Ir substituting for Si (IrSi) in alpha-quartz O₂Si (#154) (in the q = +1 charge state) was studied in r2SCAN, where its average net Bader charge of 2 oxygen atoms at a distance of 1.8 Å from the defect centre equals -1.08 e, its average net Bader charge of 2 oxygen atoms at a distance of 1.9 Å from the defect centre equals -1.08 e, its average net Bader charge of 2 silicon atoms at a distance of 3.1 Å from the defect centre equals 3.21 e, its net atomic charge from Bader analysis for one O atom 3.1 Å from the center of the defect equals -1.61 e, its average net Bader charge of 2 silicon atoms at a distance of 3.2 Å from the defect centre equals 3.22 e and its net atomic charge from Bader analysis for one O atom 3.3 Å from the center of the defect equals -1.61 e.